First-principles data

| formula | system | theory | remark | effective coordination number averaged over La sites | average bond length around lanthanum [Å] | average q$_{Bader}$(La) [e] | closest La···H contact distance [Å] | mean change in the vectors of bonds distant from the dopant sites [Å] |
|---|---|---|---|---|---|---|---|---|
| substrate-free ZrO$_{2}$ film 6 cation layers thick, cut parallel to the (101) plane of the tetragonal P42/nmc crystal | indexed on a 3.6 × 3.6 × 5.2 Å cell, bare, doped with 1 La for Zr and 1 interstitial H per 45 Å² cell, dopants in the second cation layer | r²SCAN+rVV10 | not checked against measurements | 7.8 | 2.454 | 2.16 | 3.63 | 0.04 |